Simulation summary

hexagonal Al2 Ca1 Ni3 [P6/mmm, hexagonal]
functional: r²SCAN
intensity reflection coefficient at 450 nm: 40 %
intensity reflection coefficient at 550 nm: 58 %
intensity reflection coefficient at 633 nm: 69 %
intensity reflection coefficient at 650 nm: 70 %

tetragonal Fe2 Mo1 N1 Zn1 [P4/mmm, tetragonal]
functional: r²SCAN
mean Bader effective charge Q_B of Mo: 0.72 e
mean Bader effective charge Q_B of Fe: 0.51 e
mean Bader effective charge Q_B of Zn: -0.15 e
mean Bader effective charge Q_B of N: -1.58 e

orthorhombic La1 Pt1 Zn3 [Cmcm, orthorhombic]
functional: r²SCAN
average Bader volume of La: 22.2 Å3
average Bader volume of Pt: 25.9 Å3
average Bader volume of Zn: 16.4 Å3

Rb2ZnSnCl6 [P1]
functional: r2SCAN+rVV10
m_h at 10° to the (001) plane normal: 0.72 m₀
effective mass of holes in a direction inclined at 16° to [1−10]: 3.0 m₀
effective mass of holes in a direction inclined at 15° to [110]: 6.5 m₀

monoclinic Ba2 Bi4 Mg2 Y1 [C2/m, monoclinic]
functional: r2SCAN+rVV10
DOS at E_F with SOC: 0.18 per eV per atom

LaInO3 [P63/mmc]
functional: r2SCAN with spin–orbit coupling
energy separation of the spin-split valence bands: 0.00 meV
valence-band linear Rashba/Dresselhaus spin-splitting coefficient: 0.00 eV Å
conduction-band spin splitting: 0.00 meV
CB spin-splitting coefficient α: 0.00 eV Å

monoclinic Au3 Ga2 Y1 [C2/m, monoclinic]
functional: r²SCAN
B_0: 107 GPa

triclinic C10H9Mo2N3O8 [P-1, triclinic]
functional: r2SCAN+rVV10
valence-band hole effective mass at an angle of 4° to a: 4.2 m₀
m_h at 3° to [001]: 23 m₀

orthorhombic Al1 Cu5 Y1 [Pnma, orthorhombic]
functional: r²SCAN
N(E_F): 0.46 per eV per atom

cubic In1 Rh1 Sc4 [F-43m, cubic]
functional: r²SCAN
elastic stiffness constant C11: 135 GPa
elastic stiffness constant C12: 53.3 GPa
elastic stiffness constant C44: 35.0 GPa

tetragonal Cr4 Fe8 Y1 [I4/mmm, tetragonal]
functional: r²SCAN
Y 4d partial density of states at the Fermi level per eV per Y atom: 0.42
Cr 3d partial density of states at the Fermi level per eV per Cr atom: 0.96
Fe 3d partial density of states at the Fermi level per eV per Fe atom: 0.51

tetragonal ordered ScIn0.8Al0.2 [P4/mmm, tetragonal]
functional: r²SCAN
atomic volume: 21.7 A^3/atom